{"formula": "metathesis reaction PtCl2(CO)2 + AlH3 → PtHCl(CO)2 + AlH2Cl in the gas phase", "xc": "collision theory for hard spheres 5 Å across", "remark": "not checked against measurements; no saddle was found, and the real rate may be far lower", "upper bound on log10(k_∞/cm³ molecule⁻¹ s⁻¹) at 100 °C": -9.4, "upper bound on log10(k_∞/cm³ molecule⁻¹ s⁻¹) at 200 °C": -9.3, "upper bound on log10(k_∞/cm³ molecule⁻¹ s⁻¹) at 300 °C": -9.3, "upper bound on log10(k_∞/cm³ molecule⁻¹ s⁻¹) at 400 °C": -9.2}